Sc3SiN2 in P6_3/mmc, external pressure of 6 GPa; PBEsol; power reflection coefficient at 589 nm 50.76 %; 589 nm refractive index 2.876; imaginary part of the refractive index at 589 nm 2.888; 193 nm refractive index 1.993; imaginary part of the refractive index at 193 nm 1.721
AlGa3N2Sb2 in Pm; PBEsol; power reflection coefficient at 589 nm 49.21 %; 589 nm refractive index 2.512; imaginary part of the refractive index at 589 nm 2.729; 193 nm refractive index 1.157; imaginary part of the refractive index at 193 nm 2.060